DFT results

PBEsol gives CsTl2H3F6 (C2/m) an excess enthalpy over a mechanical mixture of R-3m CsHF2 and R-3m TlHF2 of -0.362 meV/atom and a highest zone-center phonon frequency of the computed cell of 1590 cm⁻¹.